DFT results

With SCAN, we obtain for PbGe3 (I-42d) a heat of formation of 0.13 eV per atom.

With DD-RSH-CAM, we obtain for Ga2O3 (R3m) a calculated lowest direct bandgap of 4.957 eV. When Ga2O3 (β, C2/m) is measured, the smallest direct gap is 4.9 eV (ARPES).

With PBEsol, we obtain for AcHgO6I (P312) a mean atomic volume of 15.5 Å3/atom.

Calculations on CaScZn4 (F-43m) with PBEsol yield a calculated energy gap of 0.00 eV.

With r2SCAN+rVV10, we obtain for AuIn (Pm-3m) a mean atomic volume of 20.3 Å3/atom.

With r²SCAN, we obtain for Ca3Mn2O5 (Immm) a mean atomic volume of 12.4 Å3/atom.

Calculations on KMgTlF4 (I4mm) with PBEsol yield a frequency of the lowest Γ-point optical mode (negative values denote imaginary frequencies) of 61.38 cm-1, a ⟨ε∞⟩ of 2.757, a n_avg (long-wavelength limit, mean over directions) of 1.661 and a ne − no of -0.062.

With PBEsol, we obtain for Cs2AgRhCl6 (P-3m1) (remark: without LO-TO splitting) a maximum zone-center phonon frequency (no LO-TO splitting) of 314 cm-1.

Calculations on MoRh (P2/m) with PBEsol yield a density of states N(E) averaged over approximately EF ± 0.2 eV of 0.736 states/eV per atom.

With r²SCAN, we obtain for Ti8Si5C (I-4) a heat of formation of -0.64 eV per atom.

Calculations on GaAl2N3 (I-4m2) with PBEsol (remark: without LO-TO splitting) yield a maximum zone-center phonon frequency (no LO-TO splitting) of 768 cm-1.

With PBEsol, we obtain for Mn4Ni4BiSb3 (P-43m) a theoretical density of 8.503 g/cm3, an average nearest-neighbour interatomic distance of 2.520 Å, a unit cell dimension a of 5.857 Å and a ⟨dNN⟩ (Ni site, 8-fold coordination) of 2.536 Å.

Calculations on AgAl2Te3I (Cm) with PBEsol yield a mean atomic volume of 32.4 Å3/atom.

Calculations on TiSnTe2Se2 (C2) with MACE-MPA-0 (machine-learned potential) yield a mean atomic volume of 35.3 Å3/atom.

Calculations on Ba2AgAu4Sb3 (P-4m2) with PBEsol yield a frequency of the lowest Γ-point optical mode (negative values denote imaginary frequencies) of -34.18 cm-1.

With PBEsol, we obtain for BaCuZn2 (R-3m) an orientationally averaged ρλ figure of merit of 11.81 10⁻¹⁶ Ω m², a resistivity–mean free path product in the basal plane of 10.32 10⁻¹⁶ Ω m², a (ρλ)_c of 16.57 10⁻¹⁶ Ω m² and a polycrystalline Poisson's ratio ν (Hill average) of 0.347.